When the point defect B<sub>i</sub> in 4H-carborundum (net spin 0 μB at charge +3 and 1 μB at charge +2, in a metastable form at charge +2) is calculated with HISS (remark: one vibration describes it poorly; from an extrapolated curve; such barriers missed their lab check, and real ones can be far lower), the classical e⁻ capture barrier (CCD curve crossing, q<sub>initial</sub> = +3) is 0.04 eV, the electron capture barrier from Marcus theory (initial charge state +3) is 0.07 eV and the Marcus activation energy for hole capture by the defect in charge state +2 is 0.03 eV. When an added C atom (bonded to 1 Ti at 2.03 Å and 3 Hf at 2.06 to 2.44 Å; 2.2 Å into the monoclinic HfO2(010) from the electrode's outer plane) at C on O's site (2.2 Å into the monoclinic HfO2(010) from the electrode's outer plane) in a stack of m-phase HfO<sub>2</sub>(010) film between TiN(001) contacts is calculated with LAK ΔSCF on r2SCAN geometries (remark: atoms' shifts narrowly missed their lab check; one small model of the interface; the stack has a lower, rebuilt form; includes a wider rearrangement of the stack; the oxide's binding energies are probably too high), the C 1s binding energy relative to the Fermi level, calibrated to one measured line is 281.23 eV. When the reaction Si-Si + HF → Si-F + H-Si of one molecule with one Si-Si bond in hydrogenated amorphous silicon carbide (SiC:H) with 42% H (modelled as Si40C44H60) (at one 2.48 Å bond picked as typical, with the attacked Si bonded to 3 C and 1 Si, and the leaving Si to 3 C and 1 Si at angles of 99°, 107° and 110° to the bond) is calculated with rev-vdW-DF2 on r2SCAN+rVV10 geometries (remark: the same calculation in r2SCAN+rVV10 missed its lab check on reaction energies; the glass is a bond-switching model), the energy of reaction from the separated gas molecule and glass, negative when energetically favored is 0.30 eV. We ran ωB97X-D3(BJ) on the gas-phase protolysis WOCl4 + (CH3)3CNH2 → WO((CH3)3CNH)Cl3 + HCl and found that its change in entropy from reactants to products at 298 K and 1 bar is -29.2 J/(mol K) and its ΔZPE of reaction is -11.4 kJ mol⁻¹. We ran rev-vdW-DF2//r2SCAN+rVV10 on (cyclopentadienyl)tris(dimethylamido)hafnium adsorbed on a full inhibitor layer of bis(dimethylamino)dimethylsilane (bound by SiMe2(NMe2)2 + H* → SiC4H12N* + C2H7N; 1.7 per nm²) on amorphous HfO2 with 6.7 OH per nm² (1.19 nm² cell) (remark: not checked against measurements; one patch of a glass that a learned potential made) and found that its energy change on adsorption of the intact molecule (negative if bound) is -0.61 eV. When cyclo[CH(SiH3)CHCHCHCH] adsorbed on Ni-terminated δ-Ni2Si(100) (axes b < a < c) is calculated with rev-vdW-DF2 (remark: this method missed its lab check), the chemisorption or physisorption energy (negative if bound) is -3.08 eV and the formation energy E<sub>f</sub> with respect to gaseous SiH<sub>4</sub>, CH<sub>4</sub> and H<sub>2</sub> is 2.91 eV. When the Cl–Tc pair (neutral atoms, isolated) (lowest electronic state found, head-on collision, by centre-of-mass energy) is calculated with scalar-relativistic r2SCAN (remark: not checked against measurements), the internuclear separation at closest approach for E = 300 eV is 0.794 angstrom, the internuclear separation at closest approach for E = 1000 eV is 0.550 angstrom and the internuclear separation at closest approach for E = 3000 eV is 0.3767 angstrom. When fluorite CoSi<sub>2</sub> Σ11 (113)[1-10] STGB containing Cu substituted for Si (2.13 solute atoms per nm²) is calculated with LAK + Landauer transport (remark: the same calculation in r2SCAN missed its lab check on pure metals' clean boundaries; may not be converged), the solute-induced increase in specific grain boundary resistance is -0.4 fΩ m², the specific resistance is 1.67 fΩ m², the average reflection probability R is 57.0 % and the Landauer–Büttiker conductance per unit area is 0.3420 ×10¹⁵ S/m². When an O atom (neighbours Ga at 1.86 Å (which has 3 O), In at 2.18 Å (5 O), In at 2.19 Å (5 O); 3.08 Å from the defect) at an O vacancy (charge +1; the missing O was bonded to 1 In, 1 Ga and 1 Zn; nearest metals Ga at 1.7 Å, Zn at 2.1 Å, In at 2.4 Å, Zn at 3.0 Å and Ga at 3.5 Å) in amorphous InGaZnO<sub>4</sub> is calculated with HSE06 on r2SCAN geometries (remark: not checked against measurements; a learned potential made the glass; this form is never the stable one in HSE06), the one-third of the trace of the ¹⁷O hyperfine tensor is -56.1 MHz, the smallest-magnitude principal value of the ¹⁷O hyperfine tensor is -44.9 MHz, the ¹⁷O hyperfine tensor eigenvalue of second-largest magnitude is -45.2 MHz and the largest-magnitude ¹⁷O A-tensor principal component is -78.1 MHz. We ran HISS on the oxygen vacancy complexed with chlorine in the vicinity of the interface of amorphous Al<sub>2</sub>O<sub>3</sub> with bixbyite-type In<sub>2</sub>O<sub>3</sub>(001) (4.7 Å into the bixbyite In2O3 from interface 1) (remark: one site in one model; not checked against measurements) and found that its reaction energy ΔE for passivation with a reservoir of Cl<sub>2</sub> molecules and the Fermi level in the middle of the bixbyite In<sub>2</sub>O<sub>3</sub> band gap (exothermic if ΔE < 0) is -0.22 eV and its passivation reaction energy (negative if exothermic) from HCl, releasing 1/2 H2 (Fermi level at mid-gap of bixbyite In2O3) is 0.80 eV. We ran a mean-field microkinetic model on rev-vdW-DF2 (worse than guessing on published processes) on thermal ALD of Ir on Ir(111) from IrCl(CO)3, then B2H6 (doses: 10 Pa for 2 s then 100 Pa for 10 s, with 5 s purges) (remark: this model missed its lab check; the model has no sink for the precursor's carbon, so any that stays limits growth; saturation is unsure, as dense layers rebuild the surface; unlimited, CVD-like growth from an endless supply of gas) and found that its net GPC (Ir, 200 °C) is 72 atoms/nm², its net GPC (Ir, 300 °C) is 110 atoms/nm² and its net GPC (Ir, 400 °C) is 2300 atoms/nm². When the gas-phase dissociative electron attachment e⁻ + Ru(MeCp)(dmpd) → Ru(dmpd) + MeCp⁻ (dmpd: 2,4-dimethylpentadienyl) is calculated with r2SCAN-D4//ωB97X-D3(BJ) (remark: not checked against measurements), the 0 K thermochemical threshold energy is 3.66 eV. When a Ga atom (neighbours O at 1.85, 1.86 and 1.87 Å; H at 1.93 Å; nearest metal Ga at 2.71 Å; 1.65 Å from the defect) at an O vacancy holding one H (charge 0; as H on metal; the missing O was bonded to 3 Ga; nearest metals Ga at 1.6 Å, Ga at 1.8 Å, Ga at 2.0 Å, Ga at 3.2 Å and Ga at 3.4 Å) in amorphous Ga<sub>2</sub>O<sub>3</sub> is calculated with r2SCAN (remark: a learned potential made the glass; this form is never the stable one in HSE06), the s-like net spin within the atom's PAW radius is 0.061 electrons, the p spin population ρ<sub>p</sub> inside the atom's PAW sphere is 0.061 electrons and the d-orbital spin population in the atom's PAW sphere is 0.010 electrons. When a rearranged hydroxyl-terminated (OH) hexagonal La<sub>2</sub>O<sub>3</sub>(0001) slab after HCl adsorption at 6.7 molecules nm⁻² (1.20 nm² cell) is calculated with r2SCAN+rVV10 (remark: a rebuilt layer, which a real surface needn't reach), the mean Bader charge of added H bonded to 1 O is 0.59 e and the d(H-O), mean for added H bonded to 1 O is 0.975 angstrom. When Si(CH<sub>3</sub>)<sub>4</sub> + OH → Si(CH<sub>2</sub>)(CH<sub>3</sub>)<sub>3</sub> + H<sub>2</sub>O (abstraction, gas phase) is calculated with ωB97M-V//ωB97X-D3(BJ), the 298 K reaction enthalpy is -64.8 kJ mol⁻¹, the Gibbs free energy of reaction at 100 °C and 1 bar is -78.7 kJ mol⁻¹, the Gibbs free energy of reaction at 200 °C and 1 bar is -82.2 kJ mol⁻¹, the Gibbs free energy of reaction at 300 °C and 1 bar is -85.6 kJ mol⁻¹ and the Gibbs free energy of reaction at 400 °C and 1 bar is -88.9 kJ mol⁻¹. When tetrakis(dimethylamido)hafnium adsorbed on a full inhibitor layer of ethanol (bound by EtOH + OH* → C2H5O* + H2O; 4.5 per nm²), less one molecule per cell, on hydroxylated (-111) surface of monoclinic ZrO<sub>2</sub>, with 4.5 bridging OH groups per nm² (1.33 nm² cell) is calculated with transition-state theory on ωB97M-V//r2SCAN+rVV10 (remark: not checked against measurements; with estimated vibrations), the Arrhenius E<sub>des</sub> for intact molecular desorption at 250 °C is 1.32 eV, the log10 of the first-order rate constant for molecular desorption in s⁻¹ at 150 °C is 7.0, the log10 of the first-order rate constant for molecular desorption in s⁻¹ at 250 °C is 10.0 and the log10 of the first-order rate constant for molecular desorption in s⁻¹ at 350 °C is 12.0. When gaseous Si(nPr)(OMe)3 (name: trimethoxy(propyl)silane) is calculated with ωB97M-V//ωB97X-D3(BJ), the O 2p component of the MO emptied upon vertical ionization is 42 %, the C 2p component of the MO emptied upon vertical ionization is 41 %, the H 1s component of the MO emptied upon vertical ionization is 10 % and the rms radius of the orbital vacated by ionization without geometry relaxation is 2.2 angstrom. We ran optB88-vdW//rev-vdW-DF2 on Al(CH2CHCH2)I adsorbed on Al/Rh-terminated RhAl(110) (remark: the same calculation in rev-vdW-DF2 missed its lab check) and found that its formation energy w.r.t. Al(s) + CH<sub>4</sub>(g) + HI(g) + H<sub>2</sub>(g) is -0.25 eV. We ran r2SCAN on an O atom (bonded to 3 In and 1 Zn; 3.05 Å from the defect) at an O vacancy (charge 0; the missing O was bonded to 2 In and 1 Ga; nearest metals In at 1.7 Å, In at 2.3 Å, Ga at 2.4 Å, Ga at 3.1 Å and Zn at 3.5 Å) in amorphous oxide with a metal composition of In:Ga:Zn = 3:1:2 (remark: such values missed their lab check; a learned potential made the glass; it may ionize in a larger cell) and found that its ¹⁷O quadrupolar coupling constant C_Q is -2.56 MHz and its electric-field-gradient (EFG) asymmetry η is 0.28. When the fourth intermediate in the aqueous cleavage of the Si-N bond of Si(NH2)3-N(SiH3)2 (a cluster model of silicon nitride) by HF with HCl (3 further explicit waters, etchant at 1 mol/L, its parts already together, associative path; at this point: adduct) is calculated with B3LYP-D4/C-PCM, the length of the Si–N bond to the leaving group is 1.812 angstrom. We ran RPBE//rev-vdW-DF2 on Ti(HN(CH3)2)(N(CH3)2)2CpN adsorbed on N/Ti-terminated TiN(100) (remark: the same calculation in rev-vdW-DF2 missed its lab check) and found that its formation energy w.r.t. Ti(s) + CH<sub>4</sub>(g) + NH<sub>3</sub>(g) + H<sub>2</sub>(g) is 12.96 eV. When PF<sub>3</sub>* on Al/Ir-terminated IrAl(110) (1.02 nm² cell) is calculated with RPBE//rev-vdW-DF2 (remark: not checked against measurements), the mean adsorption energy (per adsorbate, negative for favorable adsorption) at a surface density of 1.0 nm⁻² is -1.43 eV, the mean adsorption energy (per adsorbate, negative for favorable adsorption) at a surface density of 2.0 nm⁻² is -1.41 eV, the mean adsorption energy (per adsorbate, negative for favorable adsorption) at a surface density of 2.9 nm⁻² is -1.37 eV, the mean adsorption energy (per adsorbate, negative for favorable adsorption) at a surface density of 3.9 nm⁻² is -1.33 eV, the mean adsorption energy (per adsorbate, negative for favorable adsorption) at a surface density of 4.9 nm⁻² is -0.95 eV and the mean adsorption energy (per adsorbate, negative for favorable adsorption) at a surface density of 5.9 nm⁻² is -0.54 eV. We ran ωB97M-V//ωB97X-D3(BJ) on gaseous GeFI3 (name: fluorotriiodogermane) and found that its I 5p weight in the excess-electron MO of the relaxed anion is 63 %, its Ge 4s weight in the excess-electron MO of the relaxed anion is 27 %, its Ge 4p weight in the excess-electron MO of the relaxed anion is 5 % and its RMS orbital radius of the additional electron in the relaxed negative ion is 2.8 angstrom. We ran B2GP-PLYP-D3(BJ)//ωB97X-D3(BJ) on the gas-phase dissociative electron attachment e⁻ + SnCl(NMe2) → Sn(NMe2)⁻ + Cl (remark: not checked against measurements) and found that its 0 K thermochemical threshold energy is 3.53 eV.